Simulation summary

Formula & Space group & Case & Functional & E$_f$ [eV per atom] \\
\hline
Hf3Ir5B2 & P4/mbm & - & DFT (PBE) & -0.81 \\
CsI$_3$Sc & #194 & - & rev-vdW-DF2 & -1.37 \\
MgZr & #221 & - & r2SCAN meta-GGA & 0.08 \\
Hf8Pd11 & P4mm & - & r2SCAN meta-GGA & -0.66 \\
MnP$_2$Sn & #122 & - & r2SCAN meta-GGA & -0.27 \\
GeLiP & #186 & - & rev-vdW-DF2 & -0.34 \\
BrCl$_2$CrTl & #63 & - & r2SCAN meta-GGA & -1.23 \\
CoHO$_2$ & #31 & no spin & r2SCAN+rVV10 & -1.29 \\
PtSiU & #62 & no spin & r2SCAN meta-GGA & -0.65 \\
LuCoO3 & Cmcm & - & r2SCAN+U & -2.52 \\
SbSe$_2$Tl & #11 & - & DFT (PBE) & -0.34 \\
F$_5$Li$_2$Mn & #15 & - & DFT (PBE) & -2.71 \\